Formula & Case & Method & Remark & Result \\
\hline
CCH$_{2}$CH$_{2}$CCCHCHC/Ru(0001) & - & rev-vdW-DF2 & - & nearest surface Ru distance from adsorbate C 2.00 Å; maximum C–C bond distance in the adsorbate 1.55 Å \\
C6H6 adsorbed on Ru/Si-terminated CsCl-type RuSi(110) & - & rev-vdW-DF2 & - & nearest surface Ru distance from adsorbate C 2.35 Å; maximum C–C bond distance in the adsorbate 1.46 Å \\
1,3-dimethylimidazol-2-ylidene adsorbed on bare RuO2(110) & associative (non-dissociative) adsorption at 0.85 nm⁻² & r2SCAN+rVV10 & the slab's magnetism is unchecked; the slab's magnetism is probably much exaggerated & minimum C-Ru distance between adsorbate C and surface Ru 2.09 Å; maximum adsorption-induced C–N bond length change 0.012 Å; maximum adsorption-induced C–H bond length change 0.012 Å \\